LiGaSiO4 (space group C222_1) was studied in DFT-r2SCAN, where its ΔH_f equals -2.57 eV/atom.
Within DFT-r2SCAN, Zr5MnAl3 (space group P6_3/mcm) is found to have a ΔH_f of -0.35 eV/atom.
Within r2SCAN+rVV10, HfTaTe4 (space group C2/m) is found to have a ΔH_f of -0.68 eV/atom.
BaHgSe2 (space group Pmc21) was studied in r2SCAN+rVV10, where its ΔH_f equals -1.36 eV/atom.
Within r2SCAN+rVV10, Mg8O8S3 (space group P-4) is found to have a ΔH_f of -2.48 eV/atom.
La2MnAl (space group Fm-3m) was studied in DFT-r2SCAN, where its ΔH_f equals -0.13 eV/atom.
Within DFT-r2SCAN, orthorhombic SiS2 (space group Ibam) is found to have a ΔH_f of -0.76 eV/atom. In the lab, it shows a formation enthalpy of -250.6 kJ/mol (298 K).
Cs2AgScI6 (space group Fm-3m) was studied in DFT-r2SCAN, where its ΔH_f equals -1.37 eV/atom.